hybrid DFT (HSE06) gives CdZnS2 (R3m) (-0.8% uniaxial strain along [0001]) a calculated smallest valence-to-conduction band gap at the same k-point of 2.477 eV.
DFT-LDA gives As₄Te₃ (R3̄m) (pressurized to 1.5 GPa) a min. optical phonon freq. at Γ (imag. as negative) of 57.18 cm⁻¹.
DFT (PBEsol) gives K₃TaO₈ (potassium tantalum oxide) (I4̄2m) (lattice parameters set to Rb₃TaO₈ values) a calculated energy band gap of 3.05 eV.
DFT (PBEsol) gives SnCd4Se5 (I-4) (remark: without LO-TO splitting) an ω_max(Γ) of 182 cm⁻¹.
DFT (PBEsol) predicts that intermetallic CaLaPb₆ (Fm3̄m) has a formation energy per atom of -0.43 eV per atom.
HISS predicts that Re₆AlGe (rhenium aluminum germanide) (Pm3̄) (remark: without LO-TO splitting) has an ω_max(Γ) of 359 cm⁻¹.
PBEsol+SOC gives intermetallic TaNb₂Rh₃ (P4/mmm) a calculated energy band gap of 0.00 eV.
DFT (PBEsol) predicts that Ag₃VS₃Se (R3m) (remark: doubtful) has an effective mass of electrons of 4.07 m0.
hybrid DFT (HSE06) gives intermetallic Nb₈Mn (I4/mmm) a formation energy per atom of 0.17 eV per atom.
AM05 predicts that Ca3BSbO3 (P63/mmc) has a directional harmonic mean hole mass ⟨1/mh*⟩⁻¹ of 0.603 m0.
rev-vdW-DF2 gives GaIn₂B₂As₅ (Cm) (remark: doubtful: it includes the strain energy of another functional's geometry) a mixing energy relative to GaB₄As₅ and GaIn₄As₅ in the Cm structure of 166.0 meV atom⁻¹.
N12 predicts that La2PdSi (Amm2) has an atomic volume of 24.8 Å3/atom.
DFT (r2SCAN) gives YNi₂B₂C (I4/mmm) (-2.4% (100) biaxial strain) an electron-phonon mass enhancement parameter λ of 0.547 and an electron mean free path at 300 K of 4.799 nm.
hybrid DFT (HSE06) gives InAlO₃ (indium aluminum oxide) (P2₁/m) an average In-site bond length (6 nearest neighbors) of 2.181 Å.
vdW-DF3-opt2 predicts that intermetallic TiNbVW (F4̄3m) (-1.5% (001) biaxial strain) has a density of states within about 0.2 eV of the Fermi energy of 1.618 states/eV per atom, an average Fermi velocity of 3.913 10⁵ m/s, a strain energy per atom of 5.733 meV atom⁻¹ and a direction-averaged in-plane stress σip (positive for tension) of -4.031 GPa.
BEEF-vdW gives GeInSbSe (P3m1) a min. optical phonon freq. at Γ (imag. as negative) of 38.26 cm⁻¹.